Computed values

hydroxylated wurtzite ZnO(0001), with 5.6 bridging OH per nm², reaction O-H* + SnMe4 → O-SnMe3* + CH4 (first ligand exchange), 1.08 nm² cell by RPBE//r2SCAN+rVV10 (remark: r2SCAN+rVV10 missed its lab check on barriers; the polar slab has an unscreened field) → activation energy from the adsorbed state 0.97 eV, transition-state energy relative to the separated reactants 1.72 eV, activation energy of the reverse reaction starting from the adsorbed products 1.43 eV, energetic span of the reaction path, desorption included (largest rise from any state to a later one) 1.72 eV
tetragonal (P4mm) KNbO$_3$(001) sandwiched between short-circuited Pd(001) electrodes, 16 cation planes thick, ending in NbO2 below and KO above, fcc Pd strained to fit the film, abrupt single-domain model, polarized toward the top interface, planes counted from the interface that the polarization points away from by r2SCAN+rVV10 (remark: not checked against measurements) → DOS(E$_F$) of cation plane 1 0.079 per eV per cation, DOS(E$_F$) of cation plane 2 0.0052 per eV per cation, DOS(E$_F$) of cation plane 3 0.0060 per eV per cation, DOS(E$_F$) of cation plane 4 0.00010 per eV per cation, DOS(E$_F$) of cation plane 5 0.00036 per eV per cation, DOS(E$_F$) of cation plane 6 3.7e-06 per eV per cation
gas-phase reaction ZnMe(OMe) → Zn(OMe) + Me by r2SCAN-D4//PBE0-D3(BJ) (remark: the same calculation in ωB97M-V missed its lab check) → BDE_298 293.2 kJ mol⁻¹
unsupported (001) nanosheet comprising 6 cationic layers of orthorhombic Pca21-HfO$_2$, polar axis c, 1×2 cell, with 1 × (OH⁻ added on the positive face and H⁺ added on the negative face) per 52 Å² cell by r2SCAN+rVV10 (remark: not checked against measurements) → mean bond length of oxygen with 2 cation neighbours on the negatively polarised face 1.97 Å, mean net atomic charge from Bader analysis for oxygen bonded to 2 cations on the face at the negative end of the polarisation -1.24 e, mean bond length of oxygen with 3 cation neighbours on the negatively polarised face 2.12 Å, mean net atomic charge from Bader analysis for oxygen bonded to 3 cations on the face at the negative end of the polarisation -1.34 e, mean metal–OH distance for OH bonded to 2 metal atoms at the negative polar face 2.20 Å, ⟨q$_{Bader}$⟩ for OH coordinated by 2 cations on the negative polar face -0.69 e
gaseous styrene by ωB97M-V//ωB97X-D3(BJ) → vertical IE 8.44 eV, adiabatic ionization potential 8.25 eV
alpha-gallium nitride, hydrogen interstitial next to a missing nitrogen atom, net spin 0 μB at charge +2 and 1 μB at charge +1 by HSE06 (remark: one charge is never the lowest (negative U); one vibration describes it poorly; from an extrapolated curve; such barriers missed their lab check, and real ones can be far lower) → classical e⁻ capture barrier (CCD curve crossing, q$_{initial}$ = +2) 0.04 eV, Marcus barrier for conduction-band electron capture by the +2 charge state 0.05 eV, Marcus activation energy for hole capture by the defect in charge state +1 0.43 eV
the gas-phase ion-pair formation e⁻ + BaCl2 → BaCl⁺ + Cl⁻ + e⁻ by r2SCAN-D4//ωB97X-D3(BJ) (remark: not checked against measurements) → thermochemical reaction threshold ΔE(0 K) 6.37 eV
the gas-phase dissociation WO2I2 → WOI2 + O by PBE0-D3(BJ)//ωB97X-D3(BJ) (remark: not checked against measurements) → bond strength (BDE, 0 K) 6.82 eV